Calculated properties

RPBE on rescaled rev-vdW-DF2 geometries predicts that F at a subsurface interstitial site of Mo(100) (1.3 F atoms/nm², lowest-energy site within 2.15 Å below the surface) (remark: the same calculation in rev-vdW-DF2 missed its lab check on pure metals) has a formation energy of absorbed fluorine from HF(g) with ½ H<sub>2</sub>(g) as byproduct (negative means exothermic) of 4.11 eV and an E<sub>rel</sub> with respect to F_ads of 5.54 eV.
r2SCAN+rVV10 on rescaled rev-vdW-DF2 geometries gives H at a subsurface interstitial site of Cu(100) (most stable subsurface site at depths of 2.15 to 4.3 Å, 1.7 H per nm²) an absorption energy of H relative to ½ H<sub>2</sub>(g) (negative = exothermic) of 0.40 eV.
r2SCAN+rVV10 on rescaled rev-vdW-DF2 geometries predicts that interstitial carbon just below the Al/Ru-terminated (110) surface of RuAl (1.3 C atoms/nm², lowest-energy site within 2.15 Å below the surface) (remark: the same calculation in rev-vdW-DF2 missed its lab check on pure metals; the slab may have a lower magnetic state) has an energy of absorption of carbon with respect to gaseous CH<sub>4</sub> minus 2 H<sub>2</sub> (negative when exothermic) of 2.11 eV and an E<sub>rel</sub> with respect to C_ads of 0.79 eV.
RPBE on rescaled rev-vdW-DF2 geometries predicts that subsurface interstitial Cl under the Si-terminated TaSi2(10-12) surface (1.0 Cl atoms/nm², most stable site 2.15 to 4.3 Å deep) (remark: the same calculation in rev-vdW-DF2 missed its lab check on pure metals; metastable, as a structure with a displaced host atom lies over 1 eV lower) has a formation energy of absorbed chlorine from HCl(g) with ½ H<sub>2</sub>(g) as byproduct (negative means exothermic) of 7.40 eV.
BEEF-vdW on rescaled rev-vdW-DF2 geometries predicts that N at a subsurface interstitial site of Nb(110) (1.6 N atoms/nm², lowest-energy site within 2.15 Å below the surface) (remark: the same calculation in rev-vdW-DF2 missed its lab check on pure metals) has an absorption energy of N relative to NH<sub>3</sub>(g) − 3/2 H<sub>2</sub>(g) (negative = exothermic) of -1.14 eV and an E<sub>rel</sub> with respect to N_ads of 0.50 eV.
RPBE on rescaled rev-vdW-DF2 geometries gives interstitial C beneath the N-terminated (10-11) surface of ε-TaN (1.2 C atoms/nm², lowest-energy site within 2.15 Å below the surface) (remark: the same calculation in rev-vdW-DF2 missed its lab check on pure metals; a host atom moved far off its site; metastable, as a structure with a displaced host atom lies lower) an energy of absorption of carbon with respect to gaseous CH<sub>4</sub> minus 2 H<sub>2</sub> (negative when exothermic) of 2.60 eV and an E<sub>rel</sub> with respect to C_ads of 0.48 eV.
RPBE on rescaled rev-vdW-DF2 geometries predicts that interstitial Si in the subsurface of Al-terminated θ-CuAl<sub>2</sub>(001) (most stable subsurface site at depths of 2.15 to 5 Å, 1.4 Si per nm²) (remark: the same calculation in rev-vdW-DF2 missed its lab check on pure metals; metastable, as a structure with a displaced host atom lies lower) has an absorption energy (Si taken from solid Si, negative if exothermic) of 1.72 eV and an E<sub>rel</sub> with respect to Si_ads of 1.75 eV.
r2SCAN+rVV10 on rescaled rev-vdW-DF2 geometries gives N at a subsurface interstitial site of Ti(0001) (most stable subsurface site at depths of 2.15 to 4.3 Å, 1.9 N per nm²) (remark: the same calculation in rev-vdW-DF2 missed its lab check on pure metals; magnetic, but relaxed without spin) an absorption energy of N relative to NH<sub>3</sub>(g) − 3/2 H<sub>2</sub>(g) (negative = exothermic) of -3.48 eV and an E<sub>rel</sub> with respect to N_ads of -1.07 eV.
r2SCAN+rVV10 on rescaled rev-vdW-DF2 geometries predicts that interstitial fluorine just below the Co/Si-terminated (110) surface of CoSi<sub>2</sub> (1.2 F atoms/nm², lowest-energy site within 2.15 Å below the surface) (remark: the same calculation in rev-vdW-DF2 missed its lab check on pure metals) has a formation energy of absorbed fluorine from HF(g) with ½ H<sub>2</sub>(g) as byproduct (negative means exothermic) of 3.02 eV and an E<sub>rel</sub> with respect to F_ads of 4.32 eV.